DFT results

Task: estimate the DFT (r2SCAN) result for Cu (space group Fm-3m) (pure shear stress on the (110) plane in the [1-10] direction).
Answer: shortest Cu–Cu bond length at peak stress among bonds present in the unstrained crystal 2.47 Å and longest Cu–Cu bond length at peak stress (bonds as defined in the unstrained crystal) 2.64 Å